NaSrIrH6 [F-43m]; PBEsol; bulk modulus 41 GPa
SrZn2GaSn [Imm2]; PBEsol; volumetric mass density 6.306 g/cm3; ⟨d<sub>NN</sub>⟩ 2.712 Å; lattice parameter a 4.317 Å; unit-cell parameter b 4.394 Å; lattice parameter c 11.29 Å; average distance from the Zn site to its first coordination shell 2.790 Å
Pt<sub>5</sub>Zn [Cmmm]; PBEsol; lowest optical phonon frequency at Γ (imaginary shown as negative) 95.16 cm⁻¹
Sr<sub>3</sub>SbBr<sub>3</sub> [Pm-3m]; r²SCAN+SOC; hole effective mass m<sub>h</sub>* harmonically averaged over directions 0.349 m0
MoWGe<sub>4</sub> [Cmmm], at 9 GPa; r2SCAN; mean atomic volume 14 Å3/atom
strontium dicarbide-II [C2/c]; PBEsol; calculated band-gap energy 2.0 eV
CaCdO<sub>2</sub> [R-3m]; LDA; E<sub>form</sub> -2.3 eV atom⁻¹
Cd3SnS4 [P4/mmm]; PET-OMAD-S (machine-learned potential); mean atomic volume 21 Å3/atom
Hf<sub>2</sub>ZrN [Immm], on the lattice of Hf2TiN; rVV10; electronic density of states near the Fermi level (within about 0.2 eV) 0.650 states/eV per atom; Fermi-surface average of v<sub>F</sub> 3.663 10⁵ m/s
Mg<sub>2</sub>SnPbPAs<sub>3</sub> [P1]; PBEsol; Voigt–Reuss–Hill shear modulus 20.46 GPa; E<sub>VRH</sub> 54.00 GPa; maximum zone-centre vibrational frequency of the computational cell 335.4 cm⁻¹; E<sub>mix</sub> (ref. Mg<sub>2</sub>Sn<sub>2</sub>PAs<sub>3</sub> and Mg<sub>2</sub>Pb<sub>2</sub>PAs<sub>3</sub>, both C2) -0.081 meV per atom; Poisson's ratio ν<sub>H</sub> in the Hill approximation 0.319; polycrystalline longitudinal sound velocity 4.028 km s⁻¹
Li<sub>2</sub>Na<sub>2</sub>STe [P4mm]; PBEsol; calculated band-gap energy 1.1 eV
Si7C [Pmm2], +2.4% uniaxial strain along [010], other dimensions held; LDA; E<sub>strain</sub> 6.138 meV per atom; applied uniaxial stress (σ > 0 for tension) 4.814 GPa